Computed values

DFT (r2SCAN) predicts that Zr7C6 [C2/m] has a calculated energy gap of 0.00 eV.

DFT (r2SCAN) gives Ba7I2F12 [I4/mmm] an enthalpy of formation of -3.90 eV/atom.

DFT (r2SCAN) predicts that the (111) NbNi4As2 surface [P42/mnm] (nonmagnetic calculation) has a surface formation energy of 1.52 J/m^2.

hybrid DFT (HSE06) predicts that BaCu2O4 [Pnma] has a calculated smallest direct band-gap energy Eg,dir of 3.20 eV.

the study of a defect (r2SCAN, against HSE06's band edges, with one trapped carrier's self-interaction removed) predicts that interstitial H in wolframite-type MgWO4 [P2/c] has a defect formation energy (DFE) with EF at the center of the band gap, under defect-favoring growth conditions of -0.17 eV.

a search for hops corrected in HSE06 (with a learned potential, which alone relaxed some or all structures) predicts that Rb6Ta5V5O28 [Cm] (ion: Cu, by: interstitial, directions: 1) has an Em (Cu_i, lowest-barrier path, HSE06) of 3.21 eV.

DFT (r2SCAN) gives the (2-1-12) Ca2LaHf6N9 surface [P-31m] a work function φ of 1.63 eV.

DFT (r2SCAN) gives TlBa6Lu2Ta3O18 [P-3] a volume per atom of 14.8 Å^3/atom.